At the PBE+D3 level, chalcostibite CuSbS<sub>2</sub> (remark: the highest of several in any direction) shows a Γ-point LO phonon wavenumber of 347 cm^-1.
According to revPBE, cubic Co<sub>3</sub>O<sub>4</sub> (remark: the highest of several) has a Γ-point LO phonon wavenumber of 575 cm^-1.
According to PBE+D3, cubic BaZrO<sub>3</sub> in No. 221 (remark: the highest of several) has a Γ-point LO phonon wavenumber of 682 cm^-1.
According to DFT (r2SCAN), monoclinic Li<sub>3</sub>NiCoMnO<sub>6</sub> in No. 5 (remark: the highest of several in any direction; with HSE06's ε∞) has a Γ-point LO phonon wavenumber of 704 cm^-1.
According to HSEsol, chalcopyrite CuGaS2 in I-42d (remark: the highest of several in any direction) has a Γ-point LO phonon wavenumber of 406 cm^-1.
According to hybrid DFT (HSE06), tetragonal YVO<sub>4</sub> in No. 141 (remark: the highest of several in any direction) has a Γ-point LO phonon wavenumber of 991 cm^-1.
At the PBEsol+U, on the crystal relaxed again in that level, spinel CdCr<sub>2</sub>O<sub>4</sub> (remark: the highest of several) shows a Γ-point LO phonon wavenumber of 660 cm^-1.
At the B3LYP level, K2SO4 in Pnma (remark: the highest of several in any direction) shows a Γ-point LO phonon wavenumber of 1185 cm^-1.